{"formula": "thermal ALD of MoSi2 on Mo/Si-terminated tetragonal MoSi2(110) from MoH2Cp2, then SiH3Cl", "case": "doses: 10 Pa for 2 s then 100 Pa for 10 s, with 5 s purges", "xc": "a mean-field microkinetic model on r2SCAN+rVV10//rev-vdW-DF2 (worse than guessing on published processes)", "remark": "this model missed its lab check; the precursor already loosens a ligand as it lands; the model has no sink for the precursor's carbon, so any that stays limits growth; no growth of MoSi2, with solid C favoured; that may be false, as this functional puts deposition too far uphill", "net growth per cycle (GPC) of Mo at 300 °C [atoms/nm²]": 0.00, "net growth per cycle (GPC) of Si at 300 °C [atoms/nm²]": 0.00, "net growth per cycle (GPC) of Mo at 400 °C [atoms/nm²]": 0.0055, "net growth per cycle (GPC) of Si at 400 °C [atoms/nm²]": 0.011}